First-principles data

* Mg6ZnSe7 (R-3m): MACE-MPA-0 (machine-learned potential) lowest zone-center optical phonon frequency (negative if imaginary) 37.02 cm-1
* wurtzite AlP (P63mc), -1.2% biaxial strain in the (11-20) plane: r²SCAN lowest zone-center optical phonon frequency (negative if imaginary) 108.1 cm-1
* Ge3Si (P3m1), [0001], [11-20] shear strain component = +6.75%: GGA-PBEsol lowest zone-center optical phonon frequency (negative if imaginary) 56.87 cm-1
* RuCo2PtSi8 (R3m): PET-OMat-S (machine-learned potential) lowest zone-center optical phonon frequency (negative if imaginary) 54.43 cm-1
* Tl2SiBrI5 (I4mm): r²SCAN lowest zone-center optical phonon frequency (negative if imaginary) -25.68 cm-1
* TaW2MoSe8 (Pmm2): GFN1-xTB (tight binding) lowest zone-center optical phonon frequency (negative if imaginary) 19.08 cm-1
* NiCuAl3 (P3m1): PET-OMat-S (machine-learned potential) lowest zone-center optical phonon frequency (negative if imaginary) 159.5 cm-1
* CdSn3O4 (Pm-3m): PET-OMat-S (machine-learned potential) lowest zone-center optical phonon frequency (negative if imaginary) -289.8 cm-1
* FeNiHgPb (P4mm): PET-OMat-S (machine-learned potential) lowest zone-center optical phonon frequency (negative if imaginary) 53.08 cm-1
* Co2NI (P-4m2): GGA-PBE lowest zone-center optical phonon frequency (negative if imaginary) 53.43 cm-1
* SrCdZnAs2 (P3m1), +3% biaxial strain in the (0001) plane: r²SCAN+D4 lowest zone-center optical phonon frequency (negative if imaginary) 62.92 cm-1
* ScInN2 (P4/mmm): SevenNet-l3i5 (machine-learned potential) lowest zone-center optical phonon frequency (negative if imaginary) 147.8 cm-1
* CdZnSSe (P3m1), 4 GPa: MACE-MPA-0+D3(BJ) (machine-learned potential) lowest zone-center optical phonon frequency (negative if imaginary) 39.60 cm-1
* Li2GeTeO6 (R3), on the lattice of Li2ZrTeO6: GGA-PBE lowest zone-center optical phonon frequency (negative if imaginary) 163.6 cm-1
* PdCuSn2 (Pnnm): MACE-MPA-0 (machine-learned potential) lowest zone-center optical phonon frequency (negative if imaginary) 42.65 cm-1
* Ba2MnSnO6 (P-3m1): GGA-PBE lowest zone-center optical phonon frequency (negative if imaginary) 49.60 cm-1
* HfTiNi2Sn2 (Pmn2_1): PET-MAD-S 1.6 (machine-learned potential) lowest zone-center optical phonon frequency (negative if imaginary) 77.54 cm-1
* CsPbF3 (Pm-3m), fixed CsCaF3 cell: GGA-PBE lowest zone-center optical phonon frequency (negative if imaginary) -130.9 cm-1
* B1 HfC, -3% biaxial strain parallel to (001), zero out-of-plane strain: PET-OMat-S (machine-learned potential) lowest zone-center optical phonon frequency (negative if imaginary) 370.6 cm-1
* Sn5ZnP2BiAs (Amm2): PET-MAD-S 1.6 (machine-learned potential) lowest zone-center optical phonon frequency (negative if imaginary) -58.59 cm-1
* SnGe (P6_3mc), -1.2% biaxial strain parallel to (11-20): GGA-PBE lowest zone-center optical phonon frequency (negative if imaginary) 34.95 cm-1
* TaCu (P-6m2): LDA lowest zone-center optical phonon frequency (negative if imaginary) 116.2 cm-1
* Nb2CuAl (Pmmm): GGA-PBEsol lowest zone-center optical phonon frequency (negative if imaginary) 111.7 cm-1
* TaTiN2 (P4/mmm), +1.6% biaxial strain parallel to (001): CHGNet 0.3.0 (machine-learned potential) lowest zone-center optical phonon frequency (negative if imaginary) -67.03 cm-1